Calculated properties

monoclinic Po6Bi5AsSe3 (Cm, no. 8)
functional: HSE06+D3(BJ)
remark: doubtful: it includes the strain energy of another functional's geometry
energy of mixing from Po2As2Se and Po2Bi2Se in the R-3m structure: 9.010 meV/atom